crystal; space group; case; functional; ΔH_sol(Ga on Y site) [eV]; solution energy of Ga on the Y site at saturation [eV]; ΔV per Ga-for-Y substitution [Å³]; Eb(Ga_Y–vacancy) [eV]
B2 YRh; Pm-3m; dilute Ga solute; r²SCAN; -0.39; 0.97; -13.9; 0.17